First-principles data

Compound  System  Theory  Remark  Result
ScF3(100) at its sixfold site  ligand transfer F* + SiCl4 → Cl* + SiFCl3, which hands Cl to a top Sc atom (originally bonded to 6 F), 1.62 nm² cell  rev-vdW-DF2//r²SCAN+rVV10  not checked against measurements  energy of the most strongly bound state found (relative to the separated reactants) -1.01 eV; reaction energy (from the most strongly bound state found to the separated products) 0.66 eV
ZnF2(110) surface  ligand transfer F* + SiCl2(CH3)2 → Cl* + SiFCl(CH3)2, which hands Cl to a top Zn atom (originally bonded to 5 F), in-plane supercell area: 1.65 nm2  r²SCAN+rVV10  not checked against measurements  energy of the most strongly bound state found (relative to the separated reactants) -1.99 eV; reaction energy (from the most strongly bound state found to the separated products) 1.27 eV
fluorinated monoclinic HfO2(-111), with 18.3 F per nm²  ligand transfer F* + TiCl4 → Cl* + TiFCl3, which hands Cl to a top Hf atom (originally bonded to 5 F and 3 O; already with 1 Cl in place of as many F), 1.31 nm² cell  ωB97M-V//r²SCAN+rVV10  not checked against measurements; the starting surface has a lower form; the surface is metastable, as it has a lower form  energy of the most strongly bound state found (relative to the separated reactants) -1.23 eV